Computed values

Within MACE-MPA-0 (machine-learned potential), CaF2-type NiSi2(111) surface (12.4 Å film) is found to have a surface energy of 1.14 J/m2.
Within DFT (PBE), NbLi (#221) is found to have a volume of 15.4 Å³/atom.
Within LAK, MgLaTl (#189) (remark: doubtful: it includes the strain energy of another functional's geometry) is found to have a formation energy of -0.36 eV/atom.
InAlN2(010) surface (#33) (10.0 Å film) was studied in r2SCAN meta-GGA, where its surface energy equals 1.96 J/m2.
GaAl5As6(100) surface (#12) (13.4 Å film) was studied in DFT (PBE), where its surface energy equals 0.52 J/m2.
ZrTiO4(001) surface (#13) (7.6 Å film) was studied in DFT (PBEsol), where its mean distance to the nearest neighbour equals 1.923 Å, its distance between the film's outermost nuclei equals 6.067 Å and its shortest distance between two atoms equals 1.794 Å.
Sr3CaSi8 (#21) was studied in SCAN (remark: doubtful: it includes the strain energy of another functional's geometry), where its energy of mixing from SrSi2 and CaSi2 in the I41/amd structure equals 5.030 meV/atom.
Within DFT (PBE), a substitutional Sn impurity at the Al site in ScGa2AlO6 (#146) (1 in 4) (remark: doubtful: it includes the strain energy of another functional's geometry) is found to have a substitution energy of 5.98 eV.
B substituting for Si (site 2 of 2) in SnGe5Si2 (P3m1) (1 in 8) was studied in DFT-LDA (remark: doubtful), where its density of states within about 0.4 eV of the Fermi level equals 0.081 states/eV per atom.
InGaAlN3 (P21) was studied in DFT-LDA, where its electron effective mass equals 0.20 m_e.
Within DFT (PBEsol), Li2PdH4 (#139) is found to have an electron effective mass of 0.34 m_e.
Within DFT (PBEsol), Ag substituting for Pb (next to 6 Te) in Pb2MgSeTe2 (P3m1) (1 in 8) is found to have a lattice constant a of 4.276 Å, a lattice constant c of 10.70 Å, a mean distance from the doped site to its 6 nearest neighbours of 3.018 Å and a change in volume per atom of -2.892 %.